Computed values

At the r2SCAN with semicore states level, an In atom (bonded to 6 O at 2.05 to 2.43 Å) (the higher in coupling of 2 such) in amorphous InGaZnO4 cooled from the melt at 3 K/ps (no defects, quench #4) (remark: such values missed their lab check, which had only other elements; a learned potential made the glass) shows a quadrupole coupling C_Q of ¹¹⁵In of 325 MHz.